Computed values

compound & system & method & remark & result \\
\hline
aqueous scission of the silicon–germanium bond in Si(OH)3-GeH3 (a molecular model for SiGe) by HF in the presence of H3O⁺ & 3 further explicit waters, etchant at 1 mol/L, its parts already together, associative path & ωB97M-V/SMD//B3LYP-D4 & this method missed its lab check; in ωB97M-V/SMD it lies below a neighboring minimum, so is no barrier from that side & TS3 Gibbs energy vs. free reactants (2 H transfers, 25 °C) 60.6 kJ mol⁻¹ \\
cleavage of the Si–H bond in Si(SiH3)3-H (Si cluster model) by aqueous OH⁻ & 2 further explicit waters, etchant at 1 mol/L, associative path & ωB97M-V/C-PCM//B3LYP-D4 & this method missed its lab check; in ωB97M-V/SMD it lies below a neighboring minimum, so is no barrier from that side & G(TS3, H transfer) − G(isolated reactants) at 25 °C 44.2 kJ mol⁻¹ \\
cleavage of the Si–O bond in Si(CH3)F2-OSiH3, a molecular model of low-k organosilicate glass, by aqueous H3PO4 & 3 further explicit waters, etchant at 1 mol/L, associative path & PBE0-D3(BJ)/SMD//B3LYP-D4 & this method missed its lab check; in ωB97M-V/SMD it lies below a neighboring minimum, so is no barrier from that side & free energy at 25 °C of the third activated complex (cleavage of the Si-O bond) with the separated reactants taken as zero 61.7 kJ mol⁻¹ \\
aqueous cleavage of the Si-As bond of SiH2(OH)-AsH2 (a cluster model of arsenic-doped silicon) by HF with H3O⁺ & 3 further explicit waters, etchant at 1 mol/L, its parts already together, associative path & ωB97M-V/C-PCM//B3LYP-D4 & this method missed its lab check; in ωB97M-V/SMD it lies below a neighboring minimum, so is no barrier from that side & G(TS3, H transfer) − G(isolated reactants) at 25 °C 40.3 kJ mol⁻¹ \\